{"formula": "Zr2LaN3", "sg": "I4/mmm", "xc": "MACE-MPA-0 (machine-learned potential)", "elastic stiffness constant C44 [GPa]": 86.56, "polycrystalline Poisson's ratio ν (Hill average)": 0.268, "aggregate compressional wave velocity V_P [km s⁻¹]": 6.550, "aggregate shear-wave velocity V_S [km s⁻¹]": 3.686, "elastic-constant Debye temperature T_D [K]": 503.8}
{"formula": "MoNbCu3Al3", "sg": "P4mm", "xc": "PET-OMAD-S (machine-learned potential)", "elastic stiffness constant C44 [GPa]": 78.62, "polycrystalline Poisson's ratio ν (Hill average)": 0.296, "aggregate compressional wave velocity V_P [km s⁻¹]": 5.867, "aggregate shear-wave velocity V_S [km s⁻¹]": 3.160, "elastic-constant Debye temperature T_D [K]": 435.4}